{"formula": "Cu(111) (clean surface)", "case": "ordered monolayer of the thiol C12H10S (R-SH → RS* + ½ H2, R = biphenyl-4-yl), areal density 3.64 nm⁻², 1-molecule supercell", "xc": "rev-vdW-DF2", "remark": "not checked against measurements", "bare-substrate work function [eV]": 5.07}
{"formula": "Mo(110) (clean surface)", "case": "ordered monolayer of the phosphonic acid C10H6F17O3P (R-PO(OH)2 → RPO3* + H2, R = 1H,1H,2H,2H-perfluorodecyl), areal density 2.86 nm⁻², 1-molecule supercell", "xc": "optB88-vdW on rev-vdW-DF2 geometries", "remark": "not checked against measurements; noisy by about 0.05 eV", "bare-substrate work function [eV]": 4.84}